Relaxed structures from a DFT study of a Si vacancy near the interface of SiO2 on the polar faces of 4H-SiC (model 4)

They can include metastable forms and reference structures, such as a clean host or a free molecule. Learned potentials proposed many of the starting structures, and made any amorphous part.

A periodic cell (C184H16O124Si235), relaxed in HSE06:
559
Lattice="10.6704 11.089 0 -11.524 11.089 0 -0.2095 -0.4619 25.8273" pbc="T T T"
C -1.303 20.305 0.559
C 0.762 3.337 0.726
C -2.207 4.131 0.653
C -0.724 9.288 0.692
C -3.873 9.98 0.694
C 7.184 9.963 0.688
C 4.159 10.669 0.738
C -9.876 11.485 0.731
C -1.813 12.246 0.712
C 9.309 12.216 0.734
C -4.818 13.008 0.714
C 6.271 12.989 0.716
C -2.644 15.217 0.666
C 2.952 5.514 0.805
C 0.006 6.322 0.783
C -2.994 7.066 0.809
C -6.005 7.733 0.848
C 5.094 7.714 0.773
C -8.906 8.558 0.786
C -6.908 10.66 0.769
C 1.12 11.343 0.834
C 0.316 14.412 0.766
C -5.595 15.794 0.818
C 5.49 15.787 0.812
C 2.517 16.612 0.803
C -0.467 17.371 0.781
C -3.468 18.118 0.8
O 2.353 8.257 0.914
C 3.293 13.623 0.854
C -7.753 13.656 0.852
Si -2.059 10.49 1.306
Si 8.931 10.46 1.272
Si -5.183 11.231 1.271
Si 5.909 11.231 1.313
Si -3.08 13.466 1.319
Si 8.026 13.47 1.317
Si 1.256 17.876 1.33
Si -1.747 18.611 1.323
Si 0.385 20.835 1.328
Si 0.351 1.614 1.36
Si 2.482 3.806 1.379
Si -0.489 4.596 1.353
Si -3.46 5.328 1.374
Si 4.654 5.986 1.361
Si 1.72 6.774 1.371
Si -1.26 7.583 1.364
Si 6.778 8.232 1.377
Si -4.294 8.265 1.393
Si 3.801 8.885 1.389
Si -8.167 11.925 1.399
Si 2.824 11.891 1.425
Si -0.121 12.63 1.401
Si 2.022 14.899 1.389
Si -0.934 15.658 1.367
Si -3.895 16.392 1.39
Si 4.219 17.094 1.375
Si -7.243 8.966 1.539
Si -6.079 14.14 1.538
Si 4.988 14.133 1.536
C 0.252 10.233 1.585
C 0.693 9.819 3.053
C 0.359 1.604 3.245
C -0.5 4.566 3.244
C 1.65 6.778 3.242
C 3.792 8.996 3.241
C -2.223 10.479 3.216
C 8.909 10.466 3.19
C -5.185 11.223 3.211
C 5.915 11.216 3.212
C 8.036 13.443 3.221
C -3.065 13.45 3.231
C 1.232 17.884 3.238
C -1.764 18.623 3.228
C 0.365 20.819 3.228
C 2.485 3.813 3.271
C -3.478 5.301 3.264
C 4.65 6.022 3.259
C -1.33 7.537 3.255
C -4.322 8.263 3.279
C 6.767 8.262 3.256
C -8.174 11.937 3.284
C 2.908 11.932 3.288
C -0.09 12.718 3.271
C 2.054 14.906 3.28
C -0.934 15.664 3.258
C -3.906 16.39 3.275
C 4.225 17.107 3.275
C -7.289 8.988 3.369
C 5.038 14.148 3.363
C -6.054 14.155 3.368
Si 2.022 8.549 3.767
Si 9.32 12.198 3.848
Si 0.777 3.331 3.877
Si -2.199 4.071 3.876
Si 2.926 5.547 3.874
Si -0.06 6.299 3.867
Si -3.035 7.035 3.88
Si -6.008 7.745 3.922
Si 5.062 7.755 3.88
Si -0.935 9.279 3.852
Si -3.907 9.996 3.863
Si 7.201 9.983 3.853
Si -6.87 10.73 3.906
Si 4.207 10.715 3.876
Si -9.885 11.455 3.876
Si 1.166 11.463 3.867
Si -1.79 12.197 3.861
Si -4.75 12.926 3.897
Si 6.346 12.928 3.894
Si -7.769 13.664 3.923
Si 3.318 13.662 3.922
Si 0.339 14.427 3.887
Si -2.628 15.157 3.887
Si -5.605 15.893 3.917
Si 5.495 15.892 3.915
Si 2.502 16.634 3.877
Si -0.486 17.389 3.86
Si -3.469 18.119 3.874
Si 1.649 19.591 3.896
Si -1.341 20.333 3.859
C 2.05 8.529 5.697
C -0.921 9.254 5.748
C 7.196 9.987 5.746
C 9.32 12.196 5.745
C -1.345 20.337 5.749
C 0.78 3.325 5.759
C -2.197 4.06 5.763
C 2.926 5.547 5.754
C -0.063 6.287 5.752
C -3.047 7.023 5.769
C -6.025 7.756 5.795
C 5.059 7.768 5.758
C -3.908 9.989 5.764
C -6.878 10.728 5.787
C 4.214 10.719 5.757
C -9.883 11.458 5.763
C 1.204 11.459 5.756
C -1.785 12.202 5.761
C -4.751 12.931 5.785
C 6.348 12.927 5.776
C -7.754 13.671 5.794
C 3.341 13.667 5.79
C 0.35 14.42 5.769
C -2.626 15.152 5.772
C -5.605 15.895 5.788
C 5.496 15.89 5.788
C 2.499 16.636 5.762
C -0.491 17.381 5.751
C -3.477 18.117 5.761
C 1.641 19.595 5.775
Si 2.061 2.099 6.398
Si -0.92 2.829 6.397
Si 4.206 4.314 6.393
Si 1.215 5.052 6.376
Si -1.768 5.788 6.388
Si -4.751 6.526 6.413
Si 6.335 6.533 6.396
Si 3.337 7.286 6.356
Si 0.359 8.022 6.367
Si -2.626 8.756 6.385
Si 8.473 8.753 6.383
Si -5.602 9.49 6.415
Si 5.491 9.49 6.393
Si -8.592 10.233 6.397
Si 2.493 10.233 6.371
Si -0.502 10.974 6.387
Si 10.603 10.972 6.386
Si -3.477 11.702 6.415
Si 7.625 11.701 6.403
Si -6.457 12.444 6.42
Si 4.636 12.437 6.404
Si 1.628 13.187 6.395
Si -1.351 13.919 6.406
Si -4.325 14.658 6.414
Si 6.775 14.656 6.41
Si 3.78 15.398 6.393
Si 0.788 16.142 6.383
Si -2.197 16.878 6.388
Si 2.929 18.358 6.397
Si -0.066 19.102 6.391
C -0.062 -0.112 8.277
C 2.068 2.106 8.281
C -0.917 2.824 8.3
C -3.892 3.565 8.305
C 4.213 4.306 8.269
C 1.219 5.048 8.258
C -1.771 5.783 8.278
C -4.764 6.524 8.296
C 6.328 6.53 8.282
C -7.741 7.266 8.283
C 3.349 7.274 8.253
C 0.363 8.015 8.266
C -2.627 8.751 8.28
C 8.47 8.752 8.275
C -5.603 9.489 8.313
C 5.495 9.49 8.294
C -8.59 10.232 8.287
C 2.505 10.232 8.267
C -0.492 10.979 8.28
C -3.476 11.702 8.311
C 7.624 11.701 8.298
C -6.454 12.438 8.312
C 4.643 12.434 8.298
C 1.64 13.195 8.28
C -1.346 13.915 8.308
C -4.321 14.657 8.31
C 3.787 15.392 8.271
C 0.792 16.139 8.265
C -2.2 16.875 8.278
C -0.066 19.102 8.283
Si -1.347 1.1 8.935
Si 0.789 3.338 8.913
Si -2.183 4.063 8.932
Si -5.184 4.794 8.909
Si 2.93 5.536 8.867
Si -0.059 6.277 8.876
Si -3.058 7.019 8.89
Si -6.04 7.764 8.922
Si 5.051 7.768 8.905
Si -9.018 8.502 8.894
Si 2.077 8.506 8.88
Si -0.92 9.256 8.887
Si -3.893 9.981 8.939
Si 7.203 9.982 8.929
Si -6.886 10.713 8.941
Si 4.208 10.711 8.927
Si -9.871 11.473 8.891
Si 1.224 11.472 8.885
Si -1.775 12.189 8.941
Si -4.749 12.935 8.944
Si 6.348 12.932 8.934
Si -7.741 13.675 8.895
Si 3.356 13.671 8.89
Si 0.361 14.427 8.916
Si -2.612 15.154 8.935
Si -5.613 15.887 8.906
Si 2.504 16.619 8.88
Si -0.488 17.363 8.885
Si -3.488 18.109 8.884
Si -1.348 20.345 8.891
C 2.937 5.518 10.735
C -0.053 6.273 10.749
C 2.511 16.602 10.746
C -1.352 1.094 10.84
C 0.79 3.345 10.808
C -2.176 4.067 10.836
C -5.188 4.786 10.793
C -3.062 7.015 10.758
C -6.042 7.765 10.816
C 5.051 7.767 10.802
C -9.016 8.496 10.77
C 2.081 8.499 10.759
C -0.914 9.259 10.767
C -3.89 9.982 10.842
C 7.207 9.983 10.831
C -6.886 10.706 10.848
C 4.211 10.706 10.836
C -9.863 11.485 10.76
C 1.234 11.484 10.756
C -1.779 12.183 10.847
C -4.746 12.935 10.841
C 6.352 12.935 10.831
C -7.734 13.667 10.764
C 3.364 13.665 10.76
C 0.363 14.432 10.812
C -2.604 15.157 10.84
C -5.617 15.878 10.791
C -0.48 17.36 10.757
C -3.491 18.105 10.753
C -1.341 20.348 10.768
Si 1.666 6.753 11.34
Si -1.337 7.516 11.318
Si 0.809 9.758 11.347
Si 1.239 17.838 11.349
Si -1.766 18.604 11.318
Si 0.366 1.61 11.403
Si 2.523 3.792 11.405
Si -3.485 5.29 11.411
Si -6.474 6.027 11.392
Si 4.621 6.03 11.386
Si -4.322 8.253 11.43
Si 6.771 8.254 11.419
Si -10.288 9.757 11.35
Si -8.157 11.972 11.431
Si 2.938 11.971 11.425
Si -0.06 12.697 11.406
Si 5.041 14.149 11.437
Si -6.056 14.151 11.44
Si 2.096 14.876 11.409
Si -3.914 16.38 11.41
Si -2.614 2.348 11.483
Si -0.47 4.588 11.487
Si -7.338 8.977 11.482
Si 3.758 8.979 11.473
Si -2.183 10.447 11.515
Si 8.913 10.449 11.509
Si -5.173 11.21 11.481
Si 5.924 11.211 11.469
Si -3.041 13.437 11.489
Si -0.898 15.674 11.493
C -1.342 7.511 13.134
C -1.771 18.6 13.133
C 1.705 6.696 13.18
C -10.244 9.805 13.19
C 0.853 9.806 13.189
C 1.278 17.781 13.19
C 0.353 1.614 13.259
C 2.643 3.664 13.308
C -3.522 5.275 13.294
C -6.493 6.028 13.261
C 4.601 6.031 13.258
C -4.314 8.243 13.321
C 6.781 8.245 13.309
C -8.115 12.127 13.349
C 2.98 12.127 13.343
C -0.074 12.701 13.264
C 2.216 14.748 13.31
C -3.952 16.365 13.293
C -2.628 2.362 13.406
C 3.736 8.979 13.45
C -5.172 11.21 13.38
C 5.927 11.214 13.368
C -3.056 13.45 13.411
C -6.215 14.1 13.358
C 4.883 14.099 13.354
C -0.438 4.613 13.49
C -7.362 8.975 13.456
C -2.172 10.412 13.539
C 8.926 10.414 13.53
C -0.866 15.7 13.498
Si -2.989 7.014 13.817
C -7.743 13.666 13.77
C 3.355 13.663 13.768
Si -3.42 18.105 13.811
Si 0.867 3.285 13.949
Si -5.277 4.773 13.882
Si 2.934 5.459 13.866
Si 0.009 6.482 13.917
Si -6.006 7.705 13.923
Si 5.09 7.709 13.918
Si 1.905 8.427 13.91
Si -0.74 9.105 13.925
Si -9.85 11.513 13.854
Si 1.246 11.513 13.859
Si -5.708 15.865 13.882
Si 2.512 16.542 13.867
Si -0.42 17.57 13.921
Si 1.478 19.514 13.915
Si -1.168 20.194 13.923
Si -1.312 1.108 13.988
Si -2.222 4.117 14.012
Si 7.143 9.939 14.04
Si -6.904 10.754 13.973
Si 4.194 10.76 13.959
Si -1.74 12.196 13.993
Si -4.789 12.949 14.003
Si 6.309 12.953 13.997
Si 0.439 14.371 13.958
Si -2.653 15.207 14.016
Si -3.956 9.937 14.059
H -7.763 13.683 14.861
H 3.338 13.677 14.86
C 0.391 8.013 15.131
C -0.042 19.104 15.132
O -2.641 6.972 15.427
O -3.081 18.07 15.422
O -5.436 4.889 15.511
O 2.793 5.428 15.501
O -5.729 7.492 15.538
O 5.365 7.498 15.532
O -10.022 11.532 15.501
O 1.073 11.532 15.507
O -5.877 15.985 15.51
O 2.396 16.496 15.501
O -1.036 1.206 15.621
O 0.888 3.015 15.592
O -2.467 4.354 15.639
O -6.843 10.654 15.617
O 4.265 10.687 15.603
O -1.467 12.293 15.625
O -4.591 12.995 15.633
O 6.502 13.016 15.63
O 0.458 14.098 15.603
O -2.906 15.449 15.641
O -4.33 9.857 15.686
O 6.776 9.863 15.668
Si 0.475 1.534 16.155
H 0.393 8.067 16.212
Si 0.041 12.617 16.166
H -0.04 19.161 16.213
Si -2.631 5.743 16.487
Si -5.486 6.194 16.489
Si 5.599 6.2 16.488
Si -3.067 16.842 16.483
Si -5.642 10.198 16.614
Si 5.469 10.222 16.588
Si 2.889 5.463 17.11
Si 2.478 16.556 17.108
Si -4.788 12.921 17.23
Si 6.318 12.937 17.228
O -4.052 6.015 17.277
O -4.488 17.113 17.274
O -1.328 5.734 17.434
O -1.75 16.845 17.413
O -6.789 6.244 17.457
O 4.29 6.252 17.45
O 1.02 17.15 17.521
O 1.429 6.028 17.564
O -5.274 11.435 17.577
O 5.858 11.44 17.565
O 5.109 13.938 17.589
O -5.972 13.954 17.57
O 0.581 1.448 17.743
O 4.893 9.201 17.728
O -6.195 9.175 17.766
O 0.125 12.522 17.758
O 3.214 4.08 17.886
O 2.786 15.179 17.909
O -3.5 13.091 18.212
O 7.609 13.125 18.207
Si -0.439 17.282 18.233
Si -0.033 6.205 18.261
O -0.32 7.778 18.539
Si -7.035 14.502 18.643
O -0.732 18.842 18.58
Si 4.058 14.503 18.665
O -0.985 21.458 19.131
Si 0.283 0.86 19.209
O -0.594 10.366 19.164
Si -0.189 11.948 19.229
Si -6.409 9.554 19.341
Si 4.603 9.609 19.277
O 3.528 10.806 19.46
O -7.725 13.329 19.463
O 3.35 13.356 19.51
O -0.006 5.318 19.641
Si 0.002 8.937 19.617
O -7.438 10.789 19.562
O -0.363 16.318 19.552
Si -0.398 20.034 19.616
O 1.604 9.012 19.75
O -6.129 15.389 19.677
O 4.983 15.362 19.703
O -0.944 1.76 19.799
O -9.467 8.998 19.759
O -1.42 12.827 19.826
Si -3.04 13.026 19.78
Si 8.105 13.046 19.763
O -4.966 9.782 19.996
O 5.962 9.975 20.016
O 4.056 8.323 20.099
O -9.872 11.985 20.076
O 1.174 12.021 20.11
O 2.233 6.472 20.246
O -7.023 8.311 20.19
Si -8.253 12.024 20.2
Si 2.79 12.036 20.191
O 1.842 17.538 20.225
O -3.172 3.334 20.412
O -3.614 14.435 20.387
Si -8.529 7.997 20.618
Si 2.568 8.02 20.581
O -3.625 11.822 20.711
O 7.564 11.82 20.691
Si 1.057 5.508 20.826
Si 0.677 16.532 20.756
O 8.275 9.234 20.904
Si -5.082 14.974 20.856
Si 6.028 14.958 20.884
O -0.469 8.418 21.075
Si -3.991 10.309 21.148
Si 7.107 10.321 21.051
O -0.913 19.586 21.088
O -2.687 9.384 21.249
O 1.773 4.193 21.444
O 1.393 15.233 21.415
O -5.73 13.715 21.623
O -2.518 6.759 21.727
O 5.387 13.694 21.674
O 3.242 12.128 21.766
O -7.869 12.177 21.774
O -4.952 16.244 21.85
O -2.91 17.838 21.755
Si -2.332 19.347 21.795
O -4.532 5.142 21.869
Si -1.822 8.209 21.922
O -0.015 17.262 22.024
O 0.458 6.25 22.153
O -8.914 8.182 22.196
O 2.294 8.225 22.175
Si 4.133 13.222 22.543
Si -6.951 13.25 22.545
O -4.644 10.078 22.616
O 6.629 10.071 22.591
Si -3.596 6.112 22.755
Si -4.005 17.179 22.752
Si 2.445 4.381 22.926
Si 1.994 15.434 22.926
Si 1.554 7.072 23.05
O 3.321 14.537 23.002
O -7.768 14.575 22.979
Si 0.978 18.103 23.022
O 2.727 5.952 23.305
O 2.18 17.013 23.317
O -4.432 7.393 23.38
O 6.653 7.379 23.38
O -2.32 19.686 23.396
O -1.645 8.261 23.547
Si 6.346 8.953 23.723
Si -4.86 8.948 23.767
O -2.872 5.152 23.889
O 4.704 9.161 23.941
O 4.75 12.535 23.929
O -6.317 12.639 23.909
O -3.28 16.245 23.895
O -6.463 8.994 24.006
O 1.039 1.46 24.135
O -0.988 3.222 24.107
O 1.438 3.984 24.1
O -11.115 10.093 24.094
O -0.086 10.098 24.106
O -3.873 13.632 24.074
O 7.205 13.619 24.08
O -1.406 14.292 24.13
O 1.008 15.004 24.097
O 2.45 10.632 24.168
O -8.547 10.732 24.171
O 0.644 12.512 24.245
O -0.085 18.579 24.15
O 0.789 7.666 24.334
Si -1.131 19.789 24.516
Si -2.451 3.719 24.589
Si -2.867 14.801 24.605
Si 0.476 2.862 24.708
Si -0.519 8.646 24.667
Si -10.036 11.109 24.706
Si 3.801 10.139 24.791
Si 0.97 11.05 24.822
Si 0.041 13.922 24.764
Si -7.63 9.616 24.917
Si 5.833 13.34 24.896
Si -5.251 13.363 24.891
O -4.039 9.457 25.065
O 7.049 9.491 25.071
O -8.651 8.329 25.241
O -5.773 14.923 25.246
O 5.281 14.884 25.238
H -2.042 11.814 25.444
H 2.741 5.073 25.543
H -0.216 5.844 25.516
H -3.236 6.611 25.546
H 4.86 7.211 25.506
H 9.11 11.768 25.463
H 2.328 16.158 25.54
H -0.675 16.893 25.515
H -3.709 17.636 25.538
H -6.285 7.288 25.585
H -7.894 13.206 25.587
H 3.138 13.212 25.59
